{"formula": "CaHfN2 (calcium hafnium nitride)", "sg": "P4/nmm, tetragonal", "xc": "DFT-r2SCAN", "cell length a [Å]": 3.932, "c-axis lattice parameter [Å]": 8.127, "density ρ [g/cm^3]": 6.519, "mean distance to the closest neighbouring atom [Å]": 2.110}
{"formula": "Ba2LaRuO6 (barium lanthanum ruthenium oxide)", "sg": "P-1, triclinic", "case": "-0.5% isotropic strain within the (100) plane", "xc": "DFT-HSE06", "remark": "not the ground state", "cell length a [Å]": 6.012, "lattice constant b [Å]": 5.978, "c-axis lattice parameter [Å]": 6.009, "density ρ [g/cm^3]": 6.561, "mean distance to the closest neighbouring atom [Å]": 2.144, "shortest Ba–neighbor distance in the first coordination shell [Å]": 2.734}
{"formula": "ordered Ba0.5Ca0.5Mo2O4", "sg": "Amm2, orthorhombic", "xc": "DFT-r2SCAN", "cell length a [Å]": 10.21, "lattice constant b [Å]": 3.369, "c-axis lattice parameter [Å]": 9.671, "density ρ [g/cm^3]": 6.881, "mean distance to the closest neighbouring atom [Å]": 2.113, "shortest Ca–neighbor distance in the first coordination shell [Å]": 2.360}
{"formula": "In2Te (indium telluride)", "sg": "C2/m, monoclinic", "xc": "DFT-PBEsol", "cell length a [Å]": 12.94, "lattice constant b [Å]": 4.348, "c-axis lattice parameter [Å]": 6.279, "density ρ [g/cm^3]": 6.717, "mean distance to the closest neighbouring atom [Å]": 3.044, "β (conventional cell) [deg]": 90.87, "experimental value": "In2Te (phase not stated): density = 6.47 g/cm³"}